Within optB86b-vdW, TaGa2 [No. 65] is found to have a total magnetic moment per atom of 0.00 μB/atom. Within r2SCAN, with independent particles, Ca2GaN [No. 63] is found to have a k (film, λ = 193 nm) of 1.15 and a n (film, λ = 193 nm) of 1.15. Within DFT (r2SCAN), Sc4SbS3 [No. 194] is found to have a formation energy per atom of -1.84 eV per atom. Within r2SCANh, tetragonal spinel Mn3O4 is found to have a maximum local moment m_max of 4.01 μ_B, a saturation magnetic polarisation J_s of 0.00 T and a magnetic energy difference ΔE = E_other − E_FM (lowest-energy other order) of -63 meV per magnetic atom. As measured, it has an ordered moment of 3.17 μB (hausmannite, for Mn, 29 K, octahedral B' site) and a saturation magnetisation of 0.274 T (body-centred tetragonal, 0 K). ScHf2Sb [No. 63] was studied in DFT (r2SCAN), where its volume equals 22.3 Å³ per atom. HfTiN2 [No. 194] (spin-orbit: if heavy) was studied in the bands' velocities (r2SCAN, with PBEsol's spin-orbit correction), where its Drude plasma energy at the r2SCAN level, with any correction for the spin-orbit interaction equals 3.34 eV. Within r2SCAN+rVV10, the (001) surface of S [Pnnm] is found to have a surface energy σ of 0.14 J m-2. a NaCrGe2O6(22-1) slab [No. 15] was studied in r2SCAN+U (remark: perhaps lowered by a distortion), where its surface energy σ equals 1.16 J m-2. Within strained cells' levels (r2SCAN, without spin-orbit coupling), chalcopyrite ZnSnP2 [No. 122] (temperature: 900, bands: hse06, carriers: electrons, doping: 19) is found to have a deformation potential Ξ of the conduction band of 6.4 eV. Within hybrid DFT (HSE06), Zn2In2O5 [No. 160] is found to have a total magnetic moment per atom of 0.00 μB/atom. Within DFT (r2SCAN), Sr3Sn2O7 [No. 36] is found to have a theoretical density of 5.96 g/cc, an E_compound − E_competing phases of 0 meV atom⁻¹ and a crystal binding energy relative to isolated atoms of 5.23 eV per atom. Within DFT (r2SCAN), an AlN(100) slab [No. 225] is found to have a surface energy σ of 1.54 J m-2. CdAlSbTe [Pmn21] was studied in hybrid DFT (HSE06), where its calculated min. direct gap equals 1.84 eV and its calculated energy gap including spin-orbit interaction equals 1.61 eV. a V4MoMn(203) slab [No. 123] was studied in DFT (r2SCAN), where its surface energy σ equals 2.70 J m-2. Within hybrid DFT (HSE06), Na3Cd2Cl7 [Cmc21] is found to have a calculated band-gap energy of 4.56 eV. Within r2SCAN+rVV10, Bi2SbTe3 [No. 164] (remark: without scattering by electrons; metallic, and in good metals electrons carry most of the heat; the lattice part leaves out scattering by electrons, so may be too high) is found to have a r2SCAN phonon thermal conductivity in the a direction at room temperature from Boltzmann transport theory of 2.17 W/m-K, a BTE-calculated b-direction phonon thermal conductivity κ_ph at room temperature in r2SCAN of 2.17 W/m-K, a r2SCAN BTE lattice thermal conductivity along c at room temperature of 0.46 W/m-K, a direction-averaged phonon thermal conductivity of the isotopically pure crystal at room temperature from the Boltzmann transport equation with r2SCAN of 1.61 W/m-K and a max. principal κ_L (300 K, BTE, r2SCAN) of 2.17 W/m-K.